DFT results

We ran DFT-PBEsol on ZrTiPd2Si2 in R3m (+2.4% biaxial strain in the (11-20) plane, other dimensions held) and found that its hole mass (harmonic mean over directions) is 0.744 m_e, its median energy of the optical transitions is 2.467 eV, its energy relative to the unstrained cell is 20.57 meV/atom and its mean in-plane stress, positive in tension is 7.599 GPa.

When orthorhombic CsKBi3 in Fmmm, No. 69 is calculated with DFT-r2SCAN, the density of states within about 0.2 eV of the Fermi level is 0.215 states/eV per atom.

We ran DFT-PBEsol on H4PbAsCl3 in R3 and found that its density is 3.620 g/cm³, its mean distance to the nearest neighbour is 1.950 Å, its lattice constant a is 7.838 Å, its lattice constant c is 10.15 Å and its mean distance from the As site to its 4 nearest neighbours is 1.516 Å.

When orthorhombic W9Cu in Cmmm, No. 65 is calculated with DFT-PBEsol, the density of states within about 0.2 eV of the Fermi level is 0.485 states/eV per atom.

We ran DFT-HSE06 on MgSiO3 post-perovskite in Cmcm (at 4.5 GPa) and found that its theoretical band gap is 7.4 eV. In experiments on MgSiO3 (enstatite, Pbca) at ambient pressure, the band gap is 8.8 eV (300 K, normal-incidence specular reflectance).

We ran DFT (LDA) on rhombohedral Mg2Cd2S3Se in R-3m, No. 166 (remark: doubtful: the gap is so narrow that the bands may be inverted) and found that its mean electron effective mass is 0.23 m_e.

We ran DFT (LDA) on cubic PbHg3S4 in P-43m, No. 215 and found that its volume is 27 Å³/atom.

When monoclinic Ba6SSe3Te2 in C2/m, No. 12 (-1.6% biaxial strain in the (100) plane) is calculated with DFT-r2SCAN, the theoretical smallest direct gap is 2.085 eV.

We ran DFT-PBEsol on rhombohedral Pd3In2Sn3 in R-3m, No. 166 and found that its lattice constant a is 6.550 Å, its lattice constant c is 12.88 Å, its density is 9.422 g/cm³ and its mean distance to the nearest neighbour is 2.861 Å.

We ran M08-HX on monoclinic Rb4Te3Se in Pm, No. 6 (-3% biaxial strain in the (001) plane) and found that its theoretical smallest direct gap is 3.856 eV.

We ran MACE-MPA-0 (machine-learned potential) on CoNiAl in I4mm and found that its formation energy is -0.3 eV/atom.

When tetragonal calcium nickel nitride (CaNiN) in P4/mmm, No. 123 (-0.8% uniaxial strain along [001]) is calculated with DFT-r2SCAN, the density of states within about 0.2 eV of the Fermi level is 0.464 states/eV per atom, the mean Fermi velocity is 4.902 10⁵ m/s, the energy relative to the unstrained cell is 1.292 meV/atom and the uniaxial stress, positive in tension is -4.139 GPa.